DFT results

hydroxylated α-cristobalite SiO2(101) with 4.9 single silanols per nm², reaction O-AlMe2* + NH3 → O-AlMe(NH2)* + CH4 (co-reactant's ligand exchange; following O-H* + AlMe3 → O-AlMe2* + CH4; the grafted Al is bonded to one O and one OH of the surface), 1.63 nm² surface cell by ωB97M-V//r²SCAN+rVV10 with a CCSD(T) cluster correction (remark: not checked against measurements) => adsorption energy before reaction (negative if bound) -0.98 eV, reaction energy (from the separated reactants to the adsorbed products, before desorption) -0.53 eV
dimer-reconstructed Si(100)-(2×1) surface with each dimer atom capped by one Cl, etch step (*Ge)(*Si)SiCl2 + Cl(g) → (*Si)SiCl3 + *Ge• (Cl• breaking the Si-Ge back bond, from the Si side; once the site has reacted with 1 Cl2; Ge in place of one of the site's Si neighbours), 1.18 nm² surface cell by r²SCAN+rVV10 (remark: not checked against measurements; includes the strain of a crowded layer; without the halogen atom's spin-orbit coupling) => adsorption energy before reaction (negative if bound) -0.44 eV, reaction energy (from the separated reactants to the product) -2.66 eV